formula & case & functional & remark & defect level (0/-3) above E_V of 4H-SiC [eV] & ε(0/-3) relative to the conduction band minimum of 4H-SiC, measured downward [eV] & thermodynamic transition level ε(0/-3) relative to the valence band maximum of amorphous SiO₂ [eV] & E_C − E_t (0/-3, a-SiO₂) [eV] & defect level (-3/-4) above E_V of 4H-SiC [eV] & ε(-3/-4) relative to the conduction band minimum of 4H-SiC, measured downward [eV] \\
\hline
C vacancy near the interface of SiO2 on 4H-SiC(1-100) & interface 1, 5.6 Å deep in SiC (4H polytype), site with Si coordination number 4 & HSE06 & one site in one model; not converged with the cell's size; an unsure charge correction; this method missed its lab check & 2.42 & 0.72 & 4.57 & 2.90 & 2.63 & 0.50 \\